{"compound": "diamond-cubic Ge", "space_group": "Fd-3m", "system": "interstitial F, at the experimental lattice parameters, charge state +1", "method": "r²SCAN", "avg. Bader charge (2 Ge sites, 1.9 Å from defect center) [e]": 0.41, "avg. Bader charge (2 Ge sites, 3.1 Å from defect center) [e]": 0.00, "Bader charge on a single Ge atom at 3.2 Å from the defect centre [e]": -0.01, "Bader charge on a single Ge atom at 3.3 Å from the defect centre [e]": -0.01, "avg. Bader charge (2 Ge sites, 3.4 Å from defect center) [e]": -0.02, "avg. Bader charge (2 Ge sites, 3.9 Å from defect center) [e]": 0.01}